Computed values

[GGA-PBEsol] cubic HfAuZn2 (F-43m, #216): resistivity at 300 K = 27.2 μΩ cm
[r²SCAN] cubic TiNiCuAl (F-43m, #216): resistivity at 300 K = 32.9 μΩ cm
[GGA-PBEsol] Ti2Re (P-3m1): resistivity at 300 K = 22.2 μΩ cm
[GGA-PBEsol] Zr2MoPd (P4/mmm): resistivity at 300 K = 23.0 μΩ cm